DFT results

| Compound | Symmetry | Case | Method | Remark | Result |
|---|---|---|---|---|---|
| the reaction CH3C(C)C(CH2)CH2* → CH3C(C)C(CH)CH2* + H* on Ru(10-15) | - | - | harmonic transition-state theory on optB88-vdW//rev-vdW-DF2 | the same calculation in rev-vdW-DF2 missed its lab check on barriers | base-10 logarithm of the forward reaction rate constant in s⁻¹ at 200 °C 2.5; base-10 logarithm of the forward reaction rate constant in s⁻¹ at 300 °C 4.4; base-10 logarithm of the forward reaction rate constant in s⁻¹ at 400 °C 5.7; lg(k_rev/s⁻¹) at 300 °C, site-normalised, unit coverages 6.1 |
| 3C-SiC | - | I-for-C substitution (IC) | DFT-HSE06 | - | triple donor level (+3/+2) above E_v 1.36 eV; triple donor level (+3/+2) below E_c 0.86 eV; double donor level (+2/+1) above E_v 1.73 eV; double donor level (+2/+1) below E_c 0.49 eV |
| bond scission of InF⁺ in vacuum leading to separated In⁺ and F | - | - | ωB97M-V//ωB97X-D3(BJ) | not checked against measurements | energy of dissociation at 0 K 1.11 eV |
| 0.25 ML O(fcc)/Ir(111)-(2×2) | - | C atom (bonded to 3 F and C) of intact adsorbed CF3COOH, areal coverage of 0.98 per square nanometer | r2SCAN+rVV10 | at best metastable, as a reacted form is lower; a bond of the surface opens | distance from C to its nearest bonded F neighbour 1.33 angstrom; max. C-F bond distance 1.35 angstrom; r(C-C) 1.55 angstrom; height along the surface normal, measured from the adsorbate-free slab's topmost heavy atom 2.8 angstrom |
| a-InGaZnO (In:Ga:Zn = 2:1:1) | - | O atom (neighbours Ga at 1.86 Å (which has 4 O), In at 2.25 Å (4 O), Zn at 2.25 Å (4 O), In at 2.29 Å (6 O); 2.45 Å from the defect) at an O vacancy (charge 0; the missing O was bonded to 1 In, 1 Ga and 1 Zn; nearest metals Ga at 1.5 Å, In at 1.7 Å, Zn at 2.0 Å, Ga at 3.1 Å and Zn at 3.5 Å) | HSE06 ΔSCF on r2SCAN geometries | not checked against measurements; a learned potential made the glass | O 1s binding energy relative to the average for oxygen in the defect-free film 0.15 eV |
| quartz (SiO2) | P3221 | S–C complex (SO–CO), q = 0, point group C1 | DFT-r2SCAN | - | d(C–S) at the defect 1.783 angstrom; total spin magnetic moment 0 μB |
| gas-phase reaction Cu(hfac)2 → Cu(hfac) + hfac | - | hfac: hexafluoroacetylacetonato | PBE0-D3(BJ) | not checked against measurements | bond dissociation energy at 298 K (as an enthalpy) 319.4 kJ mol⁻¹; ΔS(298 K, 1 bar) for the reaction 221 J/(mol K) |
| bare TiN(100) | - | RuO4 adsorbed on a full inhibitor layer of butanethiol (bound by BuSH → C4H9S* + ½ H2; 5.6 per nm²), less one molecule per cell,, 1.78 nm² cell | r2SCAN+rVV10 | its electronic state is in doubt; the adsorbed precursor is ionized, so this holds only at about one per cell; the reference layer relaxed to a lower form | shortest O–H distance between the molecule and an inhibitor (O in the molecule, H in the inhibitor) 2.45 angstrom; height of the precursor's Ru relative to the undisturbed layer's topmost non-H atom 0.9 angstrom; net molecular charge in the adsorbed state (Bader partitioning) -0.46 e |